Simulation summary

Crystal	Space group	System	Method	Remark	Result
ordered Ga0.5Al0.5As0.5Sb0.5	R3m	-	PBE	-	lowest optical phonon frequency at Γ (imaginary shown as negative) 52.80 cm^-1
AlYSi2O7	C2	-	MACE-MPA-0 (machine-learned potential)	-	mean atomic volume 11.3 Å³/atom
SnMgO2	P4mm	-	HSE06@PBE	-	theoretical energy band gap 2.26 eV
ordered Bi2Se0.75S0.25	P3m1	+1.6% uniaxial strain along [0001]	GFN1-xTB (tight binding)	doubtful: it relaxed to a cell whose proportions differ from the given one's by over 8%	strain-induced change in total energy 0.532 meV atom⁻¹; σ_uniaxial (tensile > 0) 0.456 GPa
GdNa3Br6	R3	-0.75% uniaxial strain along [0001]	PBE	-	mean atomic volume 32.4 Å³/atom
vanadium monoselenide	Cmcm	at 2 GPa	mBJ	-	highest spin magnetic moment among all atomic sites 2.253 μB
B27 titanium monosilicide	-	-	SevenNet-l3i5 (machine-learned potential)	-	mean atomic volume 14.9 Å³/atom
Ni12PdCoMn2	I4/mmm	-	PET-OMat-S (machine-learned potential)	-	Voigt–Reuss–Hill shear modulus 86.00 GPa; Hill Young's modulus EH 222.9 GPa; C11 324.2 GPa; C12 77.35 GPa; C13 147.6 GPa; C33 244.9 GPa
ordered SnZr0.5Ti0.5O3	Pmm2	on the lattice of Pb2ZrTiO6	HSE06	-	theoretical energy band gap 2.63 eV
ST12 carbon	-	-	SCC-DFTB (tight binding)	-	total-energy difference E − E_P63/mmc 1021 meV atom⁻¹
NiAgCu2	P4/mmm	-	MACE-MPA-0 (machine-learned potential)	-	mean atomic volume 13.2 Å³/atom
Ta3HfSi4	Pmm2	at 10 GPa	PBEsol	-	density of states within about 0.2 eV of the Fermi energy 0.405 states/eV per atom